Calculated properties

Within GGA-PBEsol, Sc2S [P-3m1] ([1-100] axis strained uniaxially by +2.4%) is found to have a wavenumber of the lowest-lying optical phonon at the Brillouin zone centre (negative if imaginary) of 178.7 cm-1.

V2Al [I4/mmm] was studied in r²SCAN, where its wavenumber of the lowest-lying optical phonon at the Brillouin zone centre (negative if imaginary) equals 275.6 cm-1.

Within GGA-PBEsol, NbWMo4 [P3m1] is found to have a wavenumber of the lowest-lying optical phonon at the Brillouin zone centre (negative if imaginary) of 168.5 cm-1, a basal-plane resistivity due to electron-phonon scattering at room temperature of 4.683 micro-ohm cm, a ρph(300 K) along c of 4.664 micro-ohm cm, an electron-phonon coupling parameter of 0.295 and an electron MFP at room temperature of 16.47 nm.

Within GGA-PBEsol, scheelite-type HfSiO4 (+1.2% isotropic strain within the (110) plane) is found to have a wavenumber of the lowest-lying optical phonon at the Brillouin zone centre (negative if imaginary) of 141.0 cm-1, a direction-averaged optical dielectric constant of 4.375 and a long-wavelength index of refraction (isotropic average) of 2.092. When unstrained HfSiO4 (phase not stated) is measured, the electronic permittivity is 3.8.